First-principles data

Q: What does rev-vdW-DF2 give for single-layer GaS on top of polar single-layer α-In2Se3 (2×2 top layer, 30° interlayer rotation, √3×√3 polar bottom layer strained to fit, its intrinsic dipole pointing away from GaS above its sixfold side) (remark: not checked against measurements)?
A: The valence-band maximum (VBM) energy of GaS aligned to the vacuum beneath the polar layer is -5.303 eV.